First-principles data

Th(CN2)2 (I4/mmm) / DFT-r2SCAN / net moment 0.0 μB per atom
Li2PdGe (F-43m) / DFT-r2SCAN / net moment 0.0 μB per atom